Computed values

LaRh4Cu (space group P-6m2, hexagonal) | r2SCAN meta-GGA | shortest Rh–Cu bond length 2.59 Å | nearest-neighbour spacing d(Rh–Rh) 2.60 Å | shortest La–Rh bond length 3.05 Å
C15H20N4 (space group C2/m, monoclinic) | r2SCAN+rVV10 | shortest C–H bond length 1.08 Å | nearest-neighbour spacing d(N–N) 1.25 Å
La2Cu (space group Cmcm, orthorhombic) | r2SCAN meta-GGA | Re(ε) at 633 nm -13 | dielectric loss factor ε″ at 633 nm wavelength 21
Li2SrPbSb2 (space group P-3m1, trigonal) | r2SCAN+rVV10 | electron DOS effective mass 0.57 mₑ | effective density of states at the conduction band edge at 300 K 1.1e+19 cm^-3 | energy offset of the second conduction band from the first 1.27 eV | mh* 0.29 mₑ | hole density-of-states effective mass 1.4 mₑ | effective density of states in the valence band at 300 K 4.4e+19 cm^-3
NaV(NH3)O3 (space group P63, hexagonal) | r2SCAN meta-GGA | absolute value of the nuclear quadrupole coupling constant of vanadium 9.71 MHz | V NQR frequency ν_NQR (highest line) 2.08 MHz | electric field gradient Vzz at O 3.84 ×10²¹ V/m² | EFG asymmetry (O) 0.66 | absolute value of the nuclear quadrupole coupling constant of oxygen 2.38 MHz | O NQR frequency ν_NQR (highest line) 0.666 MHz
Ca2TaN3 (space group Cmc21) | HSE06 hybrid DFT | calculated minimum vertical gap between the valence and conduction bands 4.16 eV | bandgap calculated with spin–orbit coupling (SOC) 4.04 eV | calculated SOC-corrected minimum direct gap 4.09 eV
TiAl2Ge (space group I4/mmm, tetragonal) | r2SCAN meta-GGA | bulk modulus K 119 GPa
CaSn(BO3)2 (space group R-3, rhombohedral), 119Sn Mössbauer parameters | r2SCAN meta-GGA | δ(Sn) relative to CaSnO3 or SnO2 -0.02 mm/s | QS(Sn) 0.07 mm/s | electric field gradient Vzz at Sn -0.80 ×10²¹ V/m² | EFG asymmetry (Sn) 0.00
Rb2CeCuCl8 (space group P-1, triclinic) | r2SCAN+U+rVV10 | ⟨V_Bader⟩(Rb) 27.4 Å^3 | ⟨V_Bader⟩(Ce) 17.7 Å^3 | ⟨V_Bader⟩(Cu) 11.8 Å^3 | ⟨V_Bader⟩(Cl) 32.8 Å^3
CsRbGeS3 (space group C2/m, monoclinic) | r2SCAN+rVV10 | linear pressure coefficient of Eg 0.1 meV/GPa | calculated volumetric deformation potential of the energy gap 0.00 eV | calculated direct band gap deformation potential ∂Eg,dir/∂ln V -0.63 eV | bulk modulus under hydrostatic loading 19.1 GPa
Cu(IO3)2·2H2O (space group P21/c, monoclinic) | r2SCAN+rVV10 | Cu 3d electron count per atom (filled states) 9.2 | DOS-weighted average of E − E_VBM over occupied Cu 3d states -1.91 eV | H 1s electron count per atom (filled states) 0.4 | DOS-weighted average of E − E_VBM over occupied H 1s states -7.85 eV | I 5p electron count per atom (filled states) 2.2 | DOS-weighted average of E − E_VBM over occupied I 5p states -5.60 eV
MoIr (space group P4/mmm, tetragonal) | r2SCAN meta-GGA | absorption cross section per particle volume (C_abs/V) for a small sphere immersed in water, 400 to 700 nm 7.7 μm²/μm³ | absorption cross section per particle volume (C_abs/V) for a small sphere immersed in water, 700 to 1350 nm 3.3 μm²/μm³
ZnGaAl6 (space group P4/mmm, tetragonal) | r2SCAN meta-GGA | formation energy from the elements 0.0 eV atom⁻¹
antifluorite K2PtCl6 (space group Fm-3m) | r2SCAN+rVV10 shifted to the HSE06 gap | absorption threshold for vertical transitions at α = 10 μm⁻¹ 4.03 eV | direct absorption coefficient at 589 nm 0.00 per μm | η_max of an ideal 0.5 μm thick solar cell (direct transitions only) 1.3 %
C8H12Cl4FeN6 (space group P-1, triclinic) | r2SCAN+rVV10 shifted to the HSE06 gap | refractive index n at 64° from [100] (λ = 589 nm) 0.04 | refractive index at 30° from [001] at a wavelength of 589 nm 1.84 | refractive index n at 32° from [100] (λ = 589 nm) 2.14
HfNbGa6 (space group P4/mmm, tetragonal) | r2SCAN meta-GGA | formation energy from the elements -0.4 eV atom⁻¹
SrCa5Au6 (space group Cmmm, orthorhombic) | r2SCAN meta-GGA | bulk modulus K 53 GPa
K3DyY2Se6 (space group C2/m) | r2SCAN+rVV10 | formation energy from the elements -2.1 eV atom⁻¹
2H beta-CuSCN | r2SCAN meta-GGA | linear pressure coefficient of Eg -79.5 meV/GPa | calculated volumetric deformation potential of the energy gap 3.58 eV | calculated direct band gap deformation potential ∂Eg,dir/∂ln V -2.45 eV | bulk modulus under hydrostatic loading 45.0 GPa
SrGa2Al2 (space group I4/mmm, tetragonal) | r2SCAN meta-GGA | absorption cross section per particle volume (C_abs/V) for a small sphere immersed in water, 400 to 700 nm 9.5 μm²/μm³ | absorption cross section per particle volume (C_abs/V) for a small sphere immersed in water, 700 to 1350 nm 5.6 μm²/μm³
Tl4Dy3BiS8 (space group R-3m, rhombohedral) | r2SCAN+rVV10 | electron DOS effective mass 0.69 mₑ | effective density of states at the conduction band edge at 300 K 1.4e+19 cm^-3 | energy offset of the second conduction band from the first 0.00 eV | mh* 0.39 mₑ | hole density-of-states effective mass 0.42 mₑ | effective density of states in the valence band at 300 K 6.7e+18 cm^-3
DyCu3S3 (space group R-3, rhombohedral) | r2SCAN meta-GGA (remark: 4f levels left out) | formation energy relative to the convex hull 0.0 meV per atom | D_calc 6.13 g cm⁻³ [experiment: DyCu3S3 (trigonal, P-3): density 5.94 g/cm³ (pycnometric)]
Ba2PtAu6Bi (space group C2/m, monoclinic) | r2SCAN meta-GGA | CIELAB lightness L* 80 | a* 0.00 | color parameter b* 6 | metric chroma C*ab 6
FrSbS2 (space group C2/c) | r2SCAN+rVV10 | conduction-band effective mass 0.76 mₑ